Calculated properties

Task: estimate the MS2 result for CdI2-type cobalt dibromide.
Answer: formation energy -0.57 eV/atom
As measured, CoBr2 (P-3m1) has a formation enthalpy of -220.9 kJ/mol (C6, 298 K).

Q: What does r2SCAN give for barium magnesium fluoride (BaMgF4) in Cmc21 (remark: of the electrons alone, at long wavelengths)?
A: The refractive index is 1.49 and the birefringence is 0.0277.
Experiment gives it a refractive index of 1.4508 (single crystal, at 532 nm, least principal value, 298 K).

Q: What does MS2 give for B2 RhGa?
A: The lattice constant a is 2.995 Å.
Experimentally, RhGa (Pm-3m) has a = 3.01 Å (CsCl type).

Q: What does r2SCAN give for cobalt metatitanate (CoTiO3) in R-3?
A: The formation energy is -2.46 eV/atom.
As measured, CoTiO3 (R-3) has a formation enthalpy of -1207.5 kJ/mol (trigonal, 298 K).